Calculated properties

Task: estimate the ωB97X-D3(BJ) result for the RuF5·HN(CH3)2 adduct preceding gas-phase protolysis to Ru(N(CH3)2)F4 and HF (quartet).
Answer: scissile Ru–F bond distance 1.85 Å, Mayer bond order of the reaction's scissile Ru–F bond 0.84, scissile H–N bond distance 1.02 Å, Mayer bond order of the reaction's scissile H–N bond 0.93, r(Ru–N) for the bond made in the reaction 2.12 Å and Mayer bond order of the Ru–N bond formed in the reaction 0.58

Task: estimate the ωB97X-D3(BJ) result for the metathesis reaction RuOF4 + SiH2I2 → RuOF3I + SiH2FI in the gas phase.
Answer: reacting Ru-F bond length in reactant 1 1.83 Å, Mayer bond order of the first reactant's reacting ruthenium–fluorine bond 0.83, net charge on the Ru atom in reactant 1 by Hirshfeld partitioning 1.00 e, bond distance d(Si–I) (reactant 2, reacting bond) 2.41 Å, MBO of the reacting Si–I bond in reactant 2 1.18 and Hirshfeld charge at the Si center of the second reactant 0.24 e